perovskite KNiF3 (Pm-3m): theory against experiment

Thermal expansion at 300 K: calculated: r²SCAN+U 15.9 10⁻⁶/K; r²SCAN+U, quasi-harmonic to first order 14.7 10⁻⁶/K | expt.: 18.1 10⁻⁶/K (cubic, single crystal, 295.6 K, from smoothed lattice parameters, X-ray lattice parameter); 16.8 10⁻⁶/K (cubic, single crystal, 275.3 K, from smoothed lattice parameters, X-ray lattice parameter)
Transverse speed of sound: calculated: r²SCAN+U 3.41 km/s | expt.: 3.382 km/s (cubic perovskite, 298 K, isotropic Hill average of measured single-crystal elastic constants, ultrasonic pulse)
Grüneisen parameter at 300 K: calculated: r²SCAN+U, quasi-harmonic to first order 1.34 | expt.: 1.386 (perovskite, 298 K)